Computed values

Q: What does PBE0-D3(BJ)/SMD//B3LYP-D4 give for the aqueous cleavage of the Si-O bond of Si(OH)3-OB(OH)2 (a cluster model of borosilicate glass) by F⁻ with NH4⁺ (3 additional explicit water molecules, 1 M preassociated etchant, associative pathway) (remark: this method missed its lab check; the change with temperature is unreliable)?
A: The log10 k (Eyring, per bond, k in s⁻¹, 80 °C, 1 M preassociated etchant) is 3.6.